substitutional F at the N site in an amorphous HfO2 stack between TiN(001) electrodes with 5.2 extra O/nm², site in the electrode's interface layer (interface 1), CN(Hf) = 1, CN(Ti) = 5, 8.6×10¹³ cm⁻² / r²SCAN (remark: one site in one model; includes another atom's leaving its site) / minimum bond length at the F atom (F–Ti bond) 2.23 Å / q_B(F), the net Bader charge -0.84 e